[DFT-r2SCAN] Ga₆La₄O₁₅ (No. 46) (remark: signs depend on the cell's orientation): electrons' part of the Pockels coefficient (r42) = -0.10 pm/V, electrons' part of the Pockels coefficient (r51) = -0.04 pm/V, electrons' part of the Pockels coefficient (r13) = -0.04 pm/V, electrons' part of the Pockels coefficient (r23) = -0.10 pm/V, electrons' part of the Pockels coefficient (r33) = 0.16 pm/V
[r2SCAN+rVV10 and r2SCAN] CaLa₂Te₄ (No. 122): largest longitudinal e = 0.32 C/m², largest longitudinal d = 7.4 pC/N, largest shear d = 14.1 pC/N, size of hydrostatic d = 0.0 pC/N, largest longitudinal g = 38.7 mV m/N, largest thickness coupling k2 = 0.7 %